Crystal; Symmetry; Functional; Remark; Result
hexagonal Tc2WC3; P-62m; r2SCAN meta-GGA; -; atomic volume 10.0 Å³/atom
HoMgCu4; F-43m; r2SCAN meta-GGA; -; ΔH_f -0.25 eV/atom
monoclinic MoLiF4; P2/c; DFT (PBE); -; ΔH_f -2.50 eV/atom
Cs2Li2ZrTe4; P42/mcm; DFT (PBE); -; net magnetization 0.00 Bohr magnetons per atom
RbAuF4; I4/mcm; HSE06 hybrid DFT; -; computed band gap 4.70 eV
K2CrO3; Cmc21; r2SCAN+U; the magnetic order is undecided; "site magnetic moment (max.) 1.52 Bohr magnetons; saturation magnetisation μ_0M_s 0.21 T; E(lowest non-FM order) − E(FM) 0.1 meV per magnetic atom"
orthorhombic PtK2Te2; Immm; r2SCAN meta-GGA; -; "density ρ 5.38 g/cc; energy above the lowest-energy combination of other phases -45 meV/atom"
Sc4Ir7Si6; Im-3m; DFT (PBEsol); -; "density ρ 11.06 g/cc; density of states at the Fermi energy 0.43 per eV per atom"